| Formula | Space group | Case | Functional | Result |
|---|---|---|---|---|
| BC8 Si | - | (001) plane strained biaxially by -3%, remaining dimensions unchanged | GGA-PBEsol | energy relative to the unstrained structure 23.66 meV/atom; average in-plane normal stress (+ tensile, − compressive) -7.611 GPa |
| Ta2O5 | Pmmn | +1.5% uniaxial strain along [010] | GGA-PBEsol | energy relative to the unstrained structure 2.319 meV/atom; σ_uniaxial (tensile > 0) 3.637 GPa |